Calculated properties

1. Sr3Mn2FeO9 in P3m1, #156, Sc_Sr (site 2 of 3), 1 of 9 replaced: DFT-LDA (remark: doubtful: it includes the strain energy of another functional's geometry) substitution energy -0.4 eV
2. Sr2AuIn3 in Cm, #8, Cd_In (site 3 of 3), 1 of 12 replaced: DFT (r2SCAN) substitution energy 0.3 eV
3. Sc3Pt2Al in C2/m, Ga substituting for Al, 1 in 6: DFT (r2SCAN) substitution energy -0.3 eV
4. Cd2GeAs4 in Pnma, #62, Al_Ge, 1 of 4 replaced: hybrid DFT (HSE06) (remark: doubtful: it includes the strain energy of another functional's geometry) substitution energy -0.2 eV
5. NbW3Se7Te in P3m1, #156, S_Se (site 4 of 7), 1 of 21 replaced: PET-OMat-S (machine-learned potential) (remark: doubtful: it includes the strain energy of another functional's geometry) substitution energy -0.4 eV
6. Ba4Ag2Ga in R-3m, Pt substituting for Ag, 1 in 8: DFT (r2SCAN) substitution energy -1.2 eV
7. CrNbCN in P4/mmm, #123, O_N, 1 of 8 replaced: DFT (r2SCAN) substitution energy -1.9 eV
8. Ti3AlC in R-3m, #166, Cr_Al, 1 of 7 replaced: DFT (r2SCAN) substitution energy 2.2 eV
9. Pt2NiZn in P4/mmm, #123, Ag_Ni, 1 of 8 replaced: MACE-MPA-0 (machine-learned potential) substitution energy 0.4 eV
10. ordered Hf0.375Zr0.625N in P-1, #2, O_N (site 2 of 4), 1 of 16 replaced: N12 (remark: doubtful: it includes the strain energy of another functional's geometry) substitution energy -1.5 eV
11. ordered GaP0.875As0.125 in Fmm2, #42, Si_Ga (site 4 of 4), 1 of 24 replaced: hybrid DFT (HSE06) (remark: doubtful) substitution energy 2.0 eV
12. ScHfRuCo in P4mm, Zr substituting for Hf, 1 in 8: SevenNet-0 (machine-learned potential) substitution energy 0.3 eV
13. Y4AsSe3 in Cmmm, #65, Te_Se (site 1 of 2), 1 of 12 replaced: DFT (PBEsol) substitution energy 1.0 eV
14. Ca2Pt3PdAl4 in P-4m2, #115, Ag_Pt (4-fold site), 1 of 12 replaced: DFT (PBEsol) substitution energy 1.8 eV
15. Ag2CuVTe4 in P-42m, #111, Cd_Cu, 1 of 4 replaced: DFT (PBEsol) substitution energy 0.4 eV
16. V2Pt2S3Se5 in Cm, #8, P_S (site 2 of 3), 1 of 6 replaced: rVV10 (remark: doubtful: it relaxed to a cell whose proportions differ from the given one's by over 8%) substitution energy 0.8 eV